DFT results

* BaAu₄ (space group Cmcm): r2SCAN meta-GGA volumetric mass density 12.61 g/cm3, decomposition energy ΔEd (compound minus competing phases) 23 meV/atom, cohesive energy (E_coh) 3.65 eV per atom, electronic density of states at the Fermi level N(EF) 0.18 per eV per atom
* olivine-type cadmium orthogermanate (space group Pnma): r2SCAN meta-GGA volumetric mass density 6.24 g/cm3, decomposition energy ΔEd (compound minus competing phases) -33 meV/atom, cohesive energy (E_coh) 4.05 eV per atom; vs observed: density 6.4 g/cm³ (olivine, direct density measurement)
* BaCuH (space group R-3m): r2SCAN+rVV10 volumetric mass density 5.05 g/cm3, decomposition energy ΔEd (compound minus competing phases) 104 meV/atom, cohesive energy (E_coh) 3.13 eV per atom, electronic density of states at the Fermi level N(EF) 0.59 per eV per atom
* CsRbLiBiO₄ (space group Cmc2₁): r2SCAN meta-GGA volumetric mass density 5.05 g/cm3, decomposition energy ΔEd (compound minus competing phases) 50 meV/atom, cohesive energy (E_coh) 3.52 eV per atom
* LiMg₂In₃ (space group Pmma): DFT (PBEsol) volumetric mass density 5.15 g/cm3, electronic density of states at the Fermi level N(EF) 0.34 per eV per atom
* BaIrGaGe₂ (space group Imm2): r2SCAN meta-GGA volumetric mass density 8.39 g/cm3, decomposition energy ΔEd (compound minus competing phases) 55 meV/atom, cohesive energy (E_coh) 4.51 eV per atom, electronic density of states at the Fermi level N(EF) 0.44 per eV per atom
* lithium superoxide (space group C2/m): optB86b-vdW volumetric mass density 1.93 g/cm3
* CsGaO2 (space group C2/c): r2SCAN meta-GGA volumetric mass density 4.51 g/cm3, decomposition energy ΔEd (compound minus competing phases) 89 meV/atom, cohesive energy (E_coh) 4.21 eV per atom
* YAg₃Sc₂S₆ (space group P-31m): r2SCAN+rVV10 volumetric mass density 4.87 g/cm3, cohesive energy (E_coh) 4.85 eV per atom
* BaPb₂P₂ (space group R-3m): r2SCAN meta-GGA volumetric mass density 6.62 g/cm3, decomposition energy ΔEd (compound minus competing phases) -40 meV/atom, cohesive energy (E_coh) 3.53 eV per atom
* SrMgPd (space group P-62m): r2SCAN meta-GGA volumetric mass density 4.85 g/cm3, decomposition energy ΔEd (compound minus competing phases) 19 meV/atom, cohesive energy (E_coh) 3.05 eV per atom, electronic density of states at the Fermi level N(EF) 0.36 per eV per atom
* cesium silver antimony iodide (space group I4/m): r2SCAN+rVV10 volumetric mass density 4.98 g/cm3, decomposition energy ΔEd (compound minus competing phases) 12 meV/atom, cohesive energy (E_coh) 2.57 eV per atom
* CaIn₄I₂Br₄ (space group P4/mnc): r2SCAN+rVV10 volumetric mass density 4.84 g/cm3, cohesive energy (E_coh) 3.00 eV per atom
* Y₂GeTe₇ (space group Cmm2): r2SCAN+D4 volumetric mass density 6.34 g/cm3, decomposition energy ΔEd (compound minus competing phases) 45 meV/atom, electronic density of states at the Fermi level N(EF) 0.27 per eV per atom
* RbCdScTe3 (space group R3m): r2SCAN meta-GGA volumetric mass density 4.97 g/cm3, decomposition energy ΔEd (compound minus competing phases) 24 meV/atom, cohesive energy (E_coh) 3.26 eV per atom
* Ta₄GeP (space group P4/mcc): r2SCAN meta-GGA volumetric mass density 14.25 g/cm3, decomposition energy ΔEd (compound minus competing phases) 87 meV/atom, cohesive energy (E_coh) 7.04 eV per atom, electronic density of states at the Fermi level N(EF) 0.52 per eV per atom